{"formula": "Ru2SeS3", "sg": "P2_1, No. 4", "case": "electrons in the conduction band", "xc": "HSE06 + spin-orbit coupling", "Seebeck coefficient at 900 K (doping 1e+18 per cm³) [μV/K]": -512, "Seebeck coefficient at 900 K (doping 1e+19 per cm³) [μV/K]": -316, "Seebeck coefficient at 900 K (doping 1e+20 per cm³) [μV/K]": -139}
{"formula": "magnesium dititanate", "sg": "C2/c, No. 15", "case": "electrons in the conduction band", "xc": "r2SCAN + spin-orbit coupling", "Seebeck coefficient at 900 K (doping 1e+18 per cm³) [μV/K]": -831, "Seebeck coefficient at 900 K (doping 1e+19 per cm³) [μV/K]": -632, "Seebeck coefficient at 900 K (doping 1e+20 per cm³) [μV/K]": -434, "Seebeck coefficient at 900 K (doping 1e+21 per cm³) [μV/K]": -238}
{"formula": "Cu2HgGeSeS3", "sg": "Cm, No. 8", "case": "electrons in the conduction band", "xc": "HSE06 + spin-orbit coupling", "Seebeck coefficient at 900 K (doping 1e+18 per cm³) [μV/K]": -389, "Seebeck coefficient at 900 K (doping 1e+19 per cm³) [μV/K]": -208, "Seebeck coefficient at 900 K (doping 1e+20 per cm³) [μV/K]": -99}
{"formula": "NH4BeF3", "sg": "P21/c", "case": "electrons", "xc": "HSE06 + spin-orbit coupling", "Seebeck coefficient at 900 K (doping 1e+18 per cm³) [μV/K]": -574, "Seebeck coefficient at 900 K (doping 1e+19 per cm³) [μV/K]": -376, "Seebeck coefficient at 900 K (doping 1e+20 per cm³) [μV/K]": -188}
{"formula": "YB2C2", "sg": "P4/mbm, No. 127", "case": "electrons in the conduction band", "xc": "HSE06 + spin-orbit coupling", "Seebeck coefficient at 900 K (doping 1e+18 per cm³) [μV/K]": -12, "Seebeck coefficient at 900 K (doping 1e+19 per cm³) [μV/K]": -12, "Seebeck coefficient at 900 K (doping 1e+20 per cm³) [μV/K]": -12, "Seebeck coefficient at 900 K (doping 1e+21 per cm³) [μV/K]": -10}
{"formula": "CaSc2TiO6", "sg": "R3", "case": "electrons", "xc": "HSE06 + spin-orbit coupling", "remark": "The electrons are so heavy that they may hop rather than move in bands, which the calculation assumes", "Seebeck coefficient at 900 K (doping 1e+18 per cm³) [μV/K]": -908, "Seebeck coefficient at 900 K (doping 1e+19 per cm³) [μV/K]": -710, "Seebeck coefficient at 900 K (doping 1e+20 per cm³) [μV/K]": -511, "Seebeck coefficient at 900 K (doping 1e+21 per cm³) [μV/K]": -311}
{"formula": "AgTeSe3", "sg": "C2/m, No. 12", "case": "electrons in the conduction band", "xc": "HSE06 + spin-orbit coupling", "Seebeck coefficient at 900 K (doping 1e+18 per cm³) [μV/K]": -95, "Seebeck coefficient at 900 K (doping 1e+19 per cm³) [μV/K]": -120, "Seebeck coefficient at 900 K (doping 1e+20 per cm³) [μV/K]": -157, "Seebeck coefficient at 900 K (doping 1e+21 per cm³) [μV/K]": -55}
{"formula": "K3Na2LiTeO6", "sg": "Cc, No. 9", "case": "mobile holes (h⁺)", "xc": "r2SCAN + spin-orbit coupling", "remark": "The holes are so heavy that they may hop rather than move in bands, which the calculation assumes", "Seebeck coefficient at 900 K (doping 1e+18 per cm³) [μV/K]": 850, "Seebeck coefficient at 900 K (doping 1e+19 per cm³) [μV/K]": 652, "Seebeck coefficient at 900 K (doping 1e+20 per cm³) [μV/K]": 453, "Seebeck coefficient at 900 K (doping 1e+21 per cm³) [μV/K]": 254}
{"formula": "HgCd3Te4", "sg": "P-4m2", "case": "holes", "xc": "r2SCAN + spin-orbit coupling", "remark": "The undoped crystal's own electrons and holes change the coefficient by 10 μV/K or more up to 10¹⁸ per cm³ at 600 K and up to 10¹⁹ at 900 K, and the second set's often at heavier doping and lower temperature too. Those values, of which some even have their sign reversed, hang on the gap, and on giving electrons and holes the same relaxation time. r2SCAN usually makes a gap too narrow. HSE06 gives these bands a gap of 0.84 eV", "Seebeck coefficient at 900 K (doping 1e+18 per cm³) [μV/K]": -24, "Seebeck coefficient at 900 K (doping 1e+19 per cm³) [μV/K]": 380, "Seebeck coefficient at 900 K (doping 1e+20 per cm³) [μV/K]": 217, "Seebeck coefficient at 900 K (doping 1e+21 per cm³) [μV/K]": 85}
{"formula": "La2HfO5", "sg": "C2/c, No. 15", "case": "mobile holes (h⁺)", "xc": "r2SCAN + spin-orbit coupling", "Seebeck coefficient at 900 K (doping 1e+18 per cm³) [μV/K]": 827, "Seebeck coefficient at 900 K (doping 1e+19 per cm³) [μV/K]": 628, "Seebeck coefficient at 900 K (doping 1e+20 per cm³) [μV/K]": 430, "Seebeck coefficient at 900 K (doping 1e+21 per cm³) [μV/K]": 233}
{"formula": "Ca2MgAl2Si3O12", "sg": "P1, No. 1", "case": "electrons in the conduction band", "xc": "r2SCAN + spin-orbit coupling", "Seebeck coefficient at 900 K (doping 1e+18 per cm³) [μV/K]": -536, "Seebeck coefficient at 900 K (doping 1e+19 per cm³) [μV/K]": -340, "Seebeck coefficient at 900 K (doping 1e+20 per cm³) [μV/K]": -158}
{"formula": "AgHg2AlTe4", "sg": "I-42m, No. 121", "case": "mobile holes (h⁺)", "xc": "HSE06 + spin-orbit coupling", "Seebeck coefficient at 900 K (doping 1e+18 per cm³) [μV/K]": 456, "Seebeck coefficient at 900 K (doping 1e+19 per cm³) [μV/K]": 423, "Seebeck coefficient at 900 K (doping 1e+20 per cm³) [μV/K]": 235, "Seebeck coefficient at 900 K (doping 1e+21 per cm³) [μV/K]": 89}